Calculations on TiTaNi5Pt in Pmm2 with r2SCAN yield an average DOS within approximately ±0.2 eV of the Fermi level of 1.226 states/eV per atom, a G_Hill of 77.14 GPa, a VRH-averaged elastic modulus E of 208.2 GPa, a VRH Poisson's ratio of 0.349, a polycrystalline P-wave velocity of 5.271 km s⁻¹ and a transverse wave speed cT in a polycrystalline solid of 2.535 km s⁻¹.
With LDA, we obtain for Li3SbS4 in I4/mmm (at 3 GPa) (remark: doubtful: the average over energy may be far from the value at the Fermi level itself, and can even change the other way) an average DOS within approximately ±0.2 eV of the Fermi level of 0.522 states/eV per atom.